When Zn₂Ga₃AlO₈ (space group R-3m) is calculated with MACE-MPA-0 (machine-learned potential), the C44 is 68.29 GPa, the Hill-averaged Poisson ratio is 0.303, the polycrystalline longitudinal sound velocity is 6.999 km s⁻¹, the transverse sound velocity vt of the polycrystalline aggregate is 3.722 km s⁻¹ and the θD^el is 564.4 K.
We ran GW (G0W0@PBE) on cubic perovskite KCdF₃ and found that its theoretical smallest direct gap is 7.918 eV.
We ran DFT (PBE) on ZrRuN₂ (space group P-3m1) and found that its formation energy from the elements is -0.36 eV atom⁻¹.
We ran revTPSS on TaVN₂ (space group P-6m2) and found that its formation energy from the elements is -1.17 eV atom⁻¹.
When SnGeSi₄ (space group P3m1) is calculated with revPBE, the theoretical energy gap is 0.24 eV.
We ran DFT (PBEsol) on MgZn2O3 (space group R3) (+0.8% biaxial strain in the (0001) plane) and found that its (0001) out-of-plane strain is -0.886 %.
We ran DFT (PBE) on a sheet of HfZrSn4S12 (+1% uniaxial strain along a shortest lattice vector) and found that its EA is 5.66 eV.
Experiment gives Cu (Fm-3m) a bulk modulus of 138 GPa (293 K). When Cu (space group Fm-3m) is calculated with CHGNet 0.3.0 (machine-learned potential), the bulk elastic modulus is 171 GPa.
We ran DFT (PBEsol) on GeSi₂C₂Sn (space group Imm2) (+1.5% biaxial strain in the (010) plane) (remark: doubtful) and found that its E_strain is 5.120 meV/atom.
When SnTe₂O₆ (space group Pa-3) is calculated with SevenNet-l3i5 (machine-learned potential), the V/N is 18.2 Å³/atom.
We ran Stillinger-Weber (force field) on ordered ZnSe₀.₅Te₀.₅ (space group P2) (remark: doubtful: it relaxed to a cell whose proportions differ from the given one's by over 8%) and found that its bulk elastic modulus is 93 GPa.
We ran AM05 on GeSc₂SeTe₃ (space group Imm2) (remark: doubtful: it includes the strain energy of another functional's geometry) and found that its formation energy from the elements is -0.87 eV atom⁻¹.
When thiospinel CuIr₂S₄ is calculated with PET-OMat-S (machine-learned potential), the formation energy from the elements is -0.38 eV atom⁻¹.
We ran HSE06+D3(BJ) on GeSiN₂O (space group Cc) (Cc order with 43% unlike pairs) (remark: doubtful: it includes the strain energy of another functional's geometry) and found that its ΔE relative to the P21 configuration is 8.816 meV/atom.
When Pb2HfZrO6 (space group P4/mmm) is calculated with DFT (PBEsol), the V/N is 14.0 Å³/atom.
Measurements on Hf0.5Ti0.5O2 (Pbcn) find a density of 7.21 g/cm³. When ordered Hf₀.₅Ti₀.₅O₂ (space group P2/c) is calculated with DFT (PBEsol), the a is 5.459 angstrom, the unit cell dimension b is 5.469 angstrom, the cell length c is 5.728 angstrom, the volumetric mass density is 6.398 g/cm3, the average nearest-neighbour interatomic distance is 1.945 angstrom and the conventional-cell β is 118.2 deg.